DFT results

When LuTaO4 (P2/c) is calculated with DD-RSH-CAM (remark: doubtful: the step to a band edge, which was taken from another method's bands, may not hold here), the calculated electronic band gap is 7.24 eV.